DFT results

We ran r2SCAN on Ca₆AuIn₅ (No. 65) and found that its elastic constant (C11) is 77.8 GPa, its elastic constant (C12) is 10.1 GPa, its elastic constant (C13) is 34.9 GPa, its elastic constant (C22) is 78.8 GPa, its elastic constant (C23) is 31.5 GPa and its elastic constant (C33) is 51.8 GPa.
When C₄H₈CdO₆ (No. 14) is calculated with r2SCAN+rVV10, the elastic constant (C44) is 17.5 GPa, the elastic constant (C55) is 14.0 GPa, the elastic constant (C66) is 17.4 GPa, the elastic constant (C15) is -5.2 GPa, the elastic constant (C25) is -4.5 GPa and the elastic constant (C35) is -5.0 GPa.